Calculated properties

r²SCAN predicts that TiTaCN (space group P4/mmm) has a magnetization M of 0.0 μB/atom.
r²SCAN gives orthorhombic HgAg2SiTe4 (space group Pmn2_1) a magnetization M of 0.0 μB/atom.
r²SCAN+U predicts that Ni2Nb3SbO12 (space group Cmm2) has a magnetization M of 0.0 μB/atom.
r²SCAN gives rhombohedral Ga3Cu3Mo (space group R-3m) a magnetization M of 0.0 μB/atom.
r²SCAN predicts that cubic RhAsTe (space group P2_13) has a magnetization M of 0.0 μB/atom.
r²SCAN+U predicts that orthorhombic ScCuO3 (space group Pnma) has a magnetization M of 0.0 μB/atom.
r²SCAN gives orthorhombic MoO3 (space group Ama2) a magnetization M of 0.0 μB/atom.
r²SCAN+U predicts that K2BiNi3O8 (space group P21/c) (remark: the magnetic order is undecided) has a magnetization M of 0.2 μB/atom.